PbTi3O7 (P2_1/m, #11), substitutional In on the Pb site, 1 out of 4; PBEsol (remark: doubtful: the cell isn't fully relaxed); substitution energy E_sub: 0.75 eV
Sr2CaAl9 (R-3m, #166), substitutional Y on the Sr site, 1 out of 8; r²SCAN; substitution energy E_sub: -0.60 eV
CsLi2YBr6 (P1), Zn substituting for Li (site 2 of 2), 1 in 6; PBEsol; substitution energy E_sub: 3.29 eV
W3B2 (P4/mbm), Ga substituting for B, 1 in 12; r2SCAN+SOC (remark: doubtful: it includes the strain energy of another functional's geometry); substitution energy E_sub: 2.45 eV